| compound | symmetry | case | theory | substitution energy [eV] |
|---|---|---|---|---|
| InGaZnO4 (IGZO) | R3m | Pb_Ga, substituted fraction x = 1/4 | SevenNet-0 (machine-learned potential) | 3.6 |